Task: estimate the AFQMC on cohesion (with the RPA's size correction) result for fluorite calcium fluoride.
Answer: cohesive energy by AFQMC 5.45 eV per atom and share of the cohesive energy that comes from correlation 23 %
Experiment gives it a cohesive energy of 1548 kJ/mol.

Task: estimate the DFT-r2SCAN result for Fe2NiRh [P4/mmm].
Answer: formation energy -0.12 eV/atom

Task: estimate the DFT-r2SCAN result for intermetallic Zr2Cu6Be11 [R3m, no. 160].
Answer: density 5.41 g/cm³, energy above competing phases 33 meV/atom, cohesive energy 4.21 eV/atom and states at Fermi level 0.41 per eV per atom

Task: estimate the r²SCAN+rVV10 result for molybdenum oxytrifluoride (MoOF3) [P42/mnm, no. 136] (remark: the magnetic order is undecided).
Answer: net magnetic moment 0.20 μB/atom

Task: estimate the DFT-r2SCAN result for intermetallic VCrRh6 [P63/mmc, no. 194].
Answer: largest atomic moment 2.49 μB, magnetisation 0.00 T, size of the spin polarisation at Fermi level 0.0 % and lead of parallel spins over the best other order -31 meV per magnetic atom

Task: estimate the constrained RPA (on r²SCAN's bands without spin) result for the cesium silver fluoride Cs12Ag6F19 [P1, no. 1] (bands: r2scan).
Answer: repulsion U in the frontier d bands by constrained RPA 2.6 eV, ratio U/W of the frontier d bands by constrained RPA 29.28 and ratio of the cost of moving an electron between two ions to its orbitals' spread by hopping 29.73

Q: What does DFT-r2SCAN give for the rubidium potassium iron oxide RbK2FeO5 [I4/mcm, no. 140]?
A: The volume is 17.4 Å³/atom.

Q: What does r²SCAN+rVV10 give for Sn3AgSbTe5 [Cm, no. 8]?
A: The net magnetic moment is 0.00 μB/atom.

Q: What does DFT-r2SCAN give for the bismuth manganese ruthenium oxide Bi2Mn2Ru3O13 [Cm, no. 8]?
A: The largest atomic moment is 3.94 μB, the magnetisation is 0.00 T and the lead of parallel spins over the best other order is -49 meV per magnetic atom.

Q: What does DFT-r2SCAN give for the cesium nickel arsenide Cs2NiAs4 [Cccm, no. 66]?
A: The net magnetic moment is 0.00 μB/atom.

Q: What does DFT-PBE give for Mg3B5C [P-62m]?
A: The volume is 9.2 Å³/atom.

Task: estimate the DD-r²SCANH with spin-orbit coupling result for ZnRb3P2H [Cm, no. 8].
Answer: calculated band gap 2.46 eV

Task: estimate the r²SCAN+D3 result for NOCl2 [P21, no. 4].
Answer: volume 21.9 Å³/atom

Task: estimate the DFT-PBE result for the potassium platinum oxide K2PtO3 [C2/m, no. 12].
Answer: net magnetic moment 0.00 μB/atom

Task: estimate the DFT-r2SCAN result for the magnesium scandium oxide MgSc2O4 [Fd-3m, no. 227].
Answer: density 3.54 g/cm³, energy above competing phases 45 meV/atom and cohesive energy 6.58 eV/atom

Q: What does r²SCAN+U give for the scandium chromium oxide Sc2Cr2O7 [C2/m, no. 12]?
A: The volume is 12.5 Å³/atom.

Q: What does DFT-r2SCAN give for the lithium cobalt oxide Li8CoO6 [P63cm, no. 185]?
A: The largest atomic moment is 2.96 μB, the magnetisation is 0.42 T and the lead of parallel spins over the best other order is 1 meV per magnetic atom.

Q: What does DFT-PBE give for Ba3CaSe4 [P-3m1]?
A: The formation energy is -1.99 eV/atom.

Q: What does DFT-r2SCAN give for ordered Rb0.5Na0.5Li2Sb [R-3m, no. 166]?
A: The shear modulus is 16 GPa and the Young's modulus is 37 GPa.

Q: What does DFT-PBEsol give for the zirconium aluminum carbide Zr3Al3C5 [P-6m2, no. 187]?
A: The volume is 12.0 Å³/atom.

Task: estimate the PET-MAD, anharmonic (SCPH), static frequency at 300 K, on a structure that the potential relaxed and DFT didn't result for aluminum orthoborate (AlBO3) [P21/c, no. 14] (temperature: 300).
Answer: static frequency of the lowest optical mode at Γ at 300 K by SCPH in a learned potential 198 cm⁻¹

Q: What does DFT-r2SCAN give for intermetallic MnCu4In [F-43m, no. 216]?
A: The lead of parallel spins with both orders on one structure is 68.1 meV per magnetic atom, the change of the lead of parallel spins for each 1% more volume is -0.73 meV per magnetic atom, the excess volume of parallel spins over the opposed order is -0.11 % and the size of the moments with parallel spins over that in the opposed order is 1.00.

Q: What does DFT-r2SCAN give for VPdSi [Pnma]?
A: The net magnetic moment is 0.00 μB/atom.

Q: What does r²SCAN+rVV10 give for CdI2-type germanium diiodide [P-3m1, no. 164]?
A: The density is 5.09 g/cm³, the energy above competing phases is -42 meV/atom and the cohesive energy is 2.63 eV/atom.
When it is measured, the cohesive energy is 2.31 eV per atom (heats of formation).

Q: What does DFT-r2SCAN give for the barium titanium technetium oxide Ba3TiTc2O9 [P-3m1, no. 164]?
A: The formation energy is -2.75 eV/atom.

Task: estimate the r²SCAN+U result for the yttrium manganese oxide Y2Mn6O9 [C2/m, no. 12].
Answer: volume 12.3 Å³/atom

Task: estimate the HSEsol result for NaAgTe [F-43m].
Answer: formation energy -0.58 eV/atom

Task: estimate the DFT-PBE result for the cesium platinum phosphide Cs2PtP2 [Cmcm, no. 63].
Answer: calculated band gap 0.00 eV

Task: estimate the DFT-r2SCAN result for Ti2CO [C2/m].
Answer: net magnetic moment 0.00 μB/atom

Task: estimate the r²SCAN+rVV10 result for the rubidium zirconium iodide Rb2ZrI6 [P4/mnc, no. 128].
Answer: formation energy -1.40 eV/atom

Q: What does r²SCAN+rVV10 give for ZrK2As2Se6 [P-3, no. 147]?
A: The volume is 28.6 Å³/atom.

Q: What does DFT-HSE06 give for the sodium gallium hydride NaGa2H7 [R-3c, no. 167]?
A: The calculated least direct gap is 5.39 eV.